CdHfF6 [P4/mmm], ε_biax = -0.75% in the (001) plane by DFT-LDA -> strain energy per atom 1.887 meV/atom, direction-averaged in-plane stress σip (positive for tension) -2.084 GPa
MgCu2SnS4 [P-42m] by GGA-PBEsol -> formation enthalpy -0.63 eV atom⁻¹
C2H8Cl2N4S2Zn [P-1] by MACE-MPA-0+D3(BJ) (machine-learned potential) -> bulk modulus B0 13 GPa
Ni3Co4Ga [P4/mmm] by r²SCAN -> formation enthalpy -0.07 eV atom⁻¹
WFeNi6 [P4/mmm] by PET-OMat-S (machine-learned potential) -> mean atomic volume 11.5 A^3/atom
Sr2RuFeO6 [C2/m], uniaxially strained by +0.5% along [100] by HSE -> mean ε_trans -0.132 %
ZrMn2Zn3 [P4/mmm] by r²SCAN -> electronic DOS in a window of about ±0.4 eV centered on the Fermi energy 0.503 states/eV per atom, largest single-site spin moment (m_max) 3.896 μ_B
Mg6O5Se [C2/m] by DD-RSH-CAM -> theoretical electronic band gap 5.28 eV
HfZr2Pt4Sb4 [I-42m] by GGA-PBEsol -> mean atomic volume 22.7 A^3/atom
SnGeSe2 [P21/c] by rev-vdW-DF2 -> formation enthalpy -0.36 eV atom⁻¹
C5H4N2O2 [P21/m] by PET-OMat-S+D3(BJ) (machine-learned potential) (remark: without LO-TO splitting) -> highest-frequency Γ mode without LO–TO splitting 3180 cm^-1
Ca4SbBr5 [C2/m], uniaxially strained by +3% along [010] by HSE -> cell parameter a 18.63 Å, unit-cell edge length b 4.509 Å, cell length c 8.548 Å, density ρ 3.261 g/cc, avg. NN distance rNN 2.978 Å, minimum first-shell distance around Br 2.933 Å